MoS₄V (P-6m2) by PBE+D3(BJ) → lattice parameter a 3.143 Å, cell parameter along the c axis 11.82 Å
wurtzite boron phosphide by PBE → lattice parameter a 3.198 Å, cell parameter along the c axis 5.303 Å, crystal density 2.954 g cm⁻³, ⟨d_NN⟩ 1.963 Å, minimum nearest-neighbour distance 1.963 Å [expt.: BP (cubic, F-43m): density = 2.9 g/cm³ (298 K)]
B₂FeNi (Pmn2₁), C incorporated on the B sublattice (CB) (next to 2 B, 3 Fe and 4 Ni), 1 in 16 by PBE → lattice parameter a 2.960 Å, b 5.422 Å, cell parameter along the c axis 3.953 Å, doped-site bond distance d_avg, averaged over the 9 nearest neighbours 2.060 Å, relative change in volume per atom 0.309 %
cubic perovskite barium stannate by LDA → lattice parameter a 4.080 Å, crystal density 7.434 g cm⁻³, ⟨d_NN⟩ 2.209 Å, mean bond length at the Sn site for 6-fold coordination 2.040 Å [expt.: a = 4.1 Å (perovskite), density = 7.24 g/cm³ (cubic, 298 K)]
Au₃S₂TaTe₂ (Cmm2), Bi incorporated on the S sublattice (BiS), under -0.8% of biaxial strain in the (010) plane (on the ordered crystal's own axes), 25% Bi by LDA → lattice parameter a 8.106 Å, b 8.768 Å, cell parameter along the c axis 5.881 Å, doped-site bond distance d_avg, averaged over the 4 nearest neighbours 2.780 Å, relative change in volume per atom 0.208 %
VSeS (P-6m2) by PBE+D3(BJ) → lattice parameter a 3.211 Å, cell parameter along the c axis 24.02 Å
molybdenum, (111) surface slab, about 10 Å thick by PBEsol → lattice parameter a 4.427 Å, ⟨d_NN⟩ 2.565 Å, thickness between the outermost atoms 8.511 Å
lonsdaleite silicon, substitutional B dopant (BSi), 1 in 36 by r2SCAN → lattice parameter a 3.792 Å, cell parameter along the c axis 6.298 Å, doped-site bond distance d_avg, averaged over the 4 nearest neighbours 2.077 Å, relative change in volume per atom -2.539 %
AsGa₂N (P3m1) by PBE → lattice parameter a 3.630 Å, cell parameter along the c axis 6.098 Å, crystal density 5.450 g cm⁻³, ⟨d_NN⟩ 2.118 Å, minimum nearest-neighbour distance 1.971 Å
Cd6S3SeTe2 (P3m1), P substituting for Te (site 1 of 2), 1 in 6 by PBE → lattice parameter a 4.330 Å, cell parameter along the c axis 21.47 Å, doped-site bond distance d_avg, averaged over the 4 nearest neighbours 2.507 Å, relative change in volume per atom -2.011 %
Sn2Si3C4Ge (Cm), N substituting for C (next to 4 Sn), 1 in 12 by PBEsol → lattice parameter a 5.866 Å, b 3.386 Å, cell parameter along the c axis 14.55 Å, doped-site bond distance d_avg, averaged over the 4 nearest neighbours 2.154 Å, relative change in volume per atom -0.294 %
In3P2Sb (P3m1) by LDA → lattice parameter a 4.267 Å, cell parameter along the c axis 10.50 Å